DFT (LDA) predicts that a sheet of Mn2AsPS6 has a theoretical bandgap energy of 0.00 eV.